DFT results

With PBEsol+DMFT, we obtain for Ti4Cd3 in P6/mmm a largest persistent d-electron local moment in the paramagnet of 0.495 μ_B, a largest instantaneous d-electron local moment of 1.806 μ_B and a quasiparticle mass renormalization of 1.353.

With PET-OMat-S (machine-learned potential), we obtain for In$_4$Al$_2$AsSb$_5$ in P3m1 (-1% biaxial strain in the (0001) plane) a cell volume per atom of 32.7 Å^3/atom.